Q: What does RPBE//r2SCAN+rVV10 give for the reaction Br(g) → Br(surface) on initially unpassivated aluminum (111) surface with bromine adsorbed to an areal density of 10.9 atoms/nm² (0.83 nm² surface cell) (remark: r2SCAN+rVV10 missed its lab check; a rebuilt layer, which a real surface needn't reach)?
A: The mean reaction energy (from zero up to this coverage) is -2.51 eV.

Task: estimate the r2SCAN+rVV10 result for the reaction H(surface) + 1/2 Br2(g) → Br(surface) + 1/2 H2(g) on Si(100)-(2×1), with one H on each dimer atom, after replacing 5.1 H per nm² by Br (1.18 nm² cell) (remark: this method missed its lab check on metals).
Answer: mean reaction energy (from zero up to this coverage) -1.41 eV

Q: What does r2SCAN+rVV10 give for the reaction O(surface) + F2(g) → 2 F(surface) + 1/2 O2(g) on rearranged surface-fluorinated m-HfO2(-111) slab bearing F, with a further 2 F substituted for each of 1.5 O atoms per nm² (1.31 nm² surface cell) (remark: not checked against measurements; a rebuilt layer, which a real surface needn't reach)?
A: The mean reaction energy (from zero up to this coverage) is -4.46 eV.